| Compound | Space group | System | Theory | Result |
|---|---|---|---|---|
| Nb₅Ba₂O₉ | P4/mmm | biaxially strained by +3% in the (001) plane | vdW-DF-cx | density of electronic states g(E) within roughly 0.4 eV on either side of the Fermi level 0.225 states/eV per atom |
| TiCu₂Se₂Te | Imm2 | biaxially strained by -1.5% in the (001) plane | SevenNet-0 (machine-learned potential) | volume 23.8 Å^3/atom |